First-principles data

[DFT (PBEsol)] ZrO2:Cr (18.8 cat%) in the monoclinic P21/c phase with compensating V_O on 4.69% of sites, fully relaxed Zr26Cr6O61 supercell, one special quasi-random structure (remark: not checked against measurements; the gap is narrow, which makes responses unsure): mean optical permittivity = 5.97
[DFT-LDA] t-phase Hf0.75Zr0.25O2 (space group P42/nmc), fully relaxed Hf24Zr8O64 supercell, one special quasi-random structure (remark: not checked against measurements): mean optical permittivity = 5.32
[r2SCAN meta-GGA] P21/c HfO2 with 6.25% of the cations replaced by Ca and 6.25% by Mo, fully relaxed Hf28Ca2Mo2O64 supercell, one special quasi-random structure (remark: not checked against measurements): mean optical permittivity = 4.77
[DFT (PBEsol)] Gd-doped tetragonal (P42/nmc) ZrO2 with Gd on 6.25% of cation sites and compensating vacancies on 1.56% of O sites, epitaxial constraint: polar phase (001), biaxial strain -1%, orientation of lowest energy for this phase, 1 SQS, Zr30Gd2O63 (remark: not checked against measurements): mean optical permittivity = 5.50
[DFT-LDA] Ce-substituted HfO2 with the tetragonal P42/nmc structure and an Ce cation fraction of 9.38%, fully relaxed Hf29Ce3O64 supercell, one special quasi-random structure (remark: not checked against measurements): mean optical permittivity = 5.51
[DFT-LDA] P21/c HfO2 with N substituting on 6.25% of anion sites, charge-balanced by O vacancies at 3.12% site concentration, Hf32O58N4 cell at its equilibrium lattice parameters (remark: not checked against measurements): mean optical permittivity = 5.13
[DFT (PBEsol)] dual cation-doped m-Hf0.5Zr0.5O2 (P21/c) with Al on 3.12% and Y on 3.12% of cation sites and charge-compensating vacancies on 1.56% of O sites, fully relaxed Hf15Zr15AlYO63 supercell, one special quasi-random structure (remark: not checked against measurements): mean optical permittivity = 5.04
[r2SCAN+rVV10] ZrO2 in the tetragonal P42/nmc structure with Ta replacing 12.5% of the cations and N replacing 6.25% of the anions, fully relaxed Zr28Ta4O60N4 supercell, one special quasi-random structure (remark: not checked against measurements): mean optical permittivity = 5.34
[r2SCAN+rVV10] Ga-doped tetragonal (P42/nmc) Hf0.5Zr0.5O2 with Ga on 18.8% of cation sites and compensating vacancies on 4.69% of O sites, fully relaxed Hf13Zr13Ga6O61 supercell, one special quasi-random structure (remark: not checked against measurements; the tetragonal cell is distorted, and is tetragonal only on average): mean optical permittivity = 4.65
[HSE06 hybrid DFT] dual cation-doped m-ZrO2 (P21/c) with La on 6.25% and Y on 6.25% of cation sites and charge-compensating vacancies on 3.12% of O sites, fully relaxed Zr28La2Y2O62 supercell, one special quasi-random structure (remark: not checked against measurements): mean optical permittivity = 4.40
[r2SCAN meta-GGA] polar Pca2₁ phase of ZrO2 with 6.25 cat.% Nd and compensating vacancies on 1.56% of O sites, fully relaxed Zr30Nd2O63 supercell, one special quasi-random structure (remark: not checked against measurements): mean optical permittivity = 4.98
[r2SCAN meta-GGA] P42/nmc tetragonal Hf0.5Zr0.5O2 containing 6.25% germanium and 6.25% titanium on the metal sites, fully relaxed Hf14Zr14Ge2Ti2O64 supercell, one special quasi-random structure (remark: not checked against measurements; the tetragonal cell is distorted, and is tetragonal only on average; the cell is held, and may deform if free): mean optical permittivity = 4.92